Simulation summary

free-standing (001) slab of polar orthorhombic (Pca21) Hf0.5Zr0.5O2 with 6 cation layers, polar axis c, Hf and Zr in alternate planes, 1×2 cell, with 2 × (OH⁻ added on the positive face and H⁺ added on the negative face), doped with 1 Sr for Hf and 1 O vacancy per 53 Å² cell, dopants in the middle layers | PBEsol on r²SCAN+rVV10 geometries (remark: not checked against measurements; the doped film is only metastable) | dopant formation energy with rock-salt SrO as source and monoclinic HfO2 as sink -0.106 eV per Sr